## NiAu₅Ga₂Bi₂ (No. 156)
DFT-PBEsol results
ρ: 12.98 g cm⁻³
average nearest-neighbor distance ⟨dNN⟩: 2.676 Å
cell length a: 4.404 Å
average distance from the Ni site to its 7 nearest neighbors: 2.684 Å

## KHCl₂ (No. 166), at the lattice parameters of KHBr₂
DFT-r2SCAN results
bulk modulus: 4 GPa

## Sc₄SeTe₂ (No. 166), under biaxial strain of +1% in the (112̄0) plane, other dimensions fixed
PET-OMat-S (machine-learned potential) results
energy relative to the unstrained structure: 2.299 meV atom⁻¹
average in-plane stress (tensile positive): 1.457 GPa

## Fe₂NiSi (No. 123)
PET-OMat-S (machine-learned potential) results
frequency of the lowest Γ-point optical mode (negative values denote imaginary frequencies): 148.5 cm^-1

## Cs₂Mg₂KTlTe₄ (No. 8), under +3% shear between [100] and [010]
DFT-PBEsol results
directionally averaged hole effective mass (harmonic mean): 0.673 m0
energy relative to the unstrained structure: 1.368 meV atom⁻¹
stress in shear: 0.361 GPa

## Ru₂Pt₂PdMn₂Ni (No. 12)
DFT-PBEsol results
cell volume per atom: 13.3 Å³/atom

## Ti₈Fe₆IrPt (No. 139)
PBEsol+DMFT results
maximum PM-phase persistent d-shell moment: 0.326 μ_B
largest instantaneous d-electron local moment: 1.711 μ_B
mass enhancement factor: 1.313

## Ca₂Cu₂PAs (No. 187)
OFR2 results
reflectance at 589 nm: 49.14 %
optical constant n at 589 nm: 4.597
extinction coefficient at 589 nm: 2.197
optical constant n at 193 nm: 1.925
extinction coefficient at 193 nm: 1.897

## Ca₃Ta₂O₃S₄ (No. 173)
SevenNet-0 (machine-learned potential) results
G_Hill: 20.36 GPa
Hill-averaged Young's modulus: 54.17 GPa
elastic modulus C11: 69.81 GPa
elastic modulus C12: 36.63 GPa
elastic modulus C13: 41.83 GPa
elastic modulus C33: 113.0 GPa

## UBi₂O₆ (No. 164)
MS0 results
formation enthalpy: -2.06 eV per atom

## YSc4GaN6 (P3m1), on the lattice of YSc4InN6
DFT-HSE06 results
calculated smallest direct gap: 2.229 eV
G_Hill: 93.09 GPa
Hill-averaged Young's modulus: 236.7 GPa
elastic modulus C11: 350.1 GPa
elastic modulus C12: 107.9 GPa
elastic modulus C13: 60.10 GPa

## Fe₂Ga₂S₅ (No. 194)
DFT-HSE06 results
calculated smallest direct gap: 2.422 eV